Compound  Symmetry  Case  Functional  Remark  Result
GaAl3P4  P-43m  Au_Ga center, an ordered alloy  DD-RSH-CAM  -  spectral width of the emission at T = 300 K (h⁺ capture, initial q = -2) 0.26 eV
the reaction MoCp(CO)2(NO)* → MoCp(CO)2* + NO* on Mo(110) precovered with 9.1 CO per nm²  -  1.75 nm² cell  harmonic transition-state theory on optB88-vdW//rev-vdW-DF2  the same calculation in rev-vdW-DF2 missed its lab check on clean surfaces' barriers; an adsorbed state may be short-lived; the barrier may be too high, as the path starts above the reactants' lowest state; the saddle has no imaginary mode on a rigid slab; a lower path, on which other bonds change too, may exist; may be too fast, as any rise to the separated fragments isn't counted  200 °C forward rate constant, log10(k/s⁻¹) -5.3; 300 °C forward rate constant, log10(k/s⁻¹) -2.0; 400 °C forward rate constant, log10(k/s⁻¹) 0.4
gas-phase protonolysis TS for WO2Cl2 + PH3 → WO2(PH2)Cl + HCl  -  singlet path  ωB97X-D3(BJ)  -  forming H–Cl bond length 1.47 Å; Mayer bond order (MBO) of the H–Cl bond being formed 0.57
bare (0001) surface of θ-TaN ending in an Ta layer  -  ordered monolayer of the carboxylic acid C9H18O2 (R-COOH → RCOO* + ½ H2, R = octyl), 4.48 molecules per nm², 1 per cell  rev-vdW-DF2  this kind of calculation missed its lab check; such tilts were far too large; a carboxylate has bent over, and binds through its carbon too  chain tilt with respect to the substrate normal 41 deg
monoclinic HfO2  P21/c  (S_O + Nb_Hf) complex, charge -1, spin 1, on the O site with 3 Hf at a mean 2.08 Å, about C1 symmetry, nucleus: O with 3 Hf at 2.12 to 2.23 Å and 1 Nb at 2.24 Å, 2.24 Å from the atom with the most spin  r2SCAN on HSE06 geometries  -  ¹⁷O nuclear quadrupole coupling e²Qq/h -1.41 MHz; Voronoi atomic spin population ρ 0.056 electrons
bare Pt(111) surface  -  C atom (in C2H6N; bonded to 3 H and N; one of 2 alike) of the adsorbed product of the step SiMe3* → SiMe2* + Me* (earlier: SiMe3(NMe2) dissociates at its bond to NMe2), coverage 0.94 per nm²  RPBE ΔSCF on r2SCAN+rVV10 geometries  not checked against measurements; the program warned about the relaxation's electronic state; the product may have lower forms  core-level C 1s binding-energy shift (relative to C bonded to 3 H and N in gaseous SiMe3(NMe2), after adding the adsorbate-free surface's work function) -0.70 eV
m-HfO2(001) on a-SiO2  -  O atom (bonded to 2 Si at 1.60 to 1.61 Å with an angle of 138°; 5.3 Å from the defect's centre; 4.5 Å into the amorphous SiO2 from the interface) at an O vacancy (charge 0; 2.0 Å into the amorphous SiO2 from the interface) in a stack  PBEsol ΔSCF on HSE06 geometries  atoms' shifts narrowly missed their lab check; one small model of the interface  ΔEB(O 1s) relative to the same atom in the defect-free system -0.12 eV; O 1s core-level shift in the initial-state approximation, with respect to the same atom in the absence of the defect -0.11 eV; core-hole screening contribution to the O 1s shift with respect to the same atom in the absence of the defect -0.01 eV
hexagonal La2O3  P-3m1  N on O's site next to Sr on La's site, charge +3, at a 4-fold site of O, C1 but nearly Cs symmetry  HSE06 at r2SCAN's lattice  -  average N–O bond length over 2 bonds to the defect N 1.346 Å
bare Ru(0001)  -  loss peak (mostly the symmetric N-H stretch of NH2 bonded to two Ru) in the infrared difference spectrum (after less before, reacting groups only, field normal to the surface, 20 cm-1 line width) of the step NH2* → NH* + H* (earlier: NH2 is adsorbed alone), 1.0 nm² cell  r2SCAN+rVV10  not checked against measurements; the product may have lower forms  integrated IR intensity of a single line as high as the loss peak, per cell 1.8 km/mol
R3m-phase InGaZnO4 doped on the O site at Br/(Br + O) = 6.25 at.% (3.1×10²¹ Br atoms/cm³)  -  crystal with Ga and Zn in separate layers, periodic array of neutral dopants, site beside 1 Ga and 3 Zn, at the undoped r2SCAN lattice, site symmetry 3m, no spin-orbit coupling  TASK on r2SCAN geometries  the same calculation in HSE06 missed its lab check; the structure may be peculiar to so small a cell; the Fermi level is uncertain  EF − EV 4.356 eV; optical band gap widening 1.694 eV
a-In-Ga-O (cation ratio In:Ga = 3:1)  -  O atom (bonded to 3 In; to 3 In and 1 Ga without the defect; 2.90 Å from the defect) at an O vacancy (charge 0; the missing O was bonded to 4 In; nearest metals In at 1.7 Å, In at 2.3 Å, In at 2.6 Å, In at 2.7 Å and Ga at 2.9 Å)  r²SCAN  not checked against measurements; a learned potential made the glass; it may ionize in a larger cell; with the core hole its sign may differ  initial-state O 1s core-level binding energy shift relative to the O average in the defect-free film -0.71 eV; initial-state O 1s core-level binding energy shift relative to the same atom in the defect-free structure -0.26 eV
m-ZrO2  -  Se_O center, on the O site with 4 Zr neighbours at a mean 2.21 Å, net spin 1 μB at charge +5 and 0 μB at charge +4  DD-r2SCAN  it has rearranged away from the named sites; one charge is never the lowest (negative U); an unsure charge correction; such values missed their lab check  reorganisation energy λ for q = +5, starting at the q = +4 equilibrium geometry 0.84 eV; dimensionless Huang–Rhys coupling constant S for the defect relaxing in charge state +5 from its charge +4 geometry 21; effective phonon energy ħΩ in charge state +5, along the +5/+4 configuration coordinate 32 meV; reorganisation energy λ for q = +4, starting at the q = +5 equilibrium geometry 0.96 eV; dimensionless Huang–Rhys coupling constant S for the defect relaxing in charge state +4 from its charge +5 geometry 23; effective phonon energy ħΩ in charge state +4, along the +5/+4 configuration coordinate 34 meV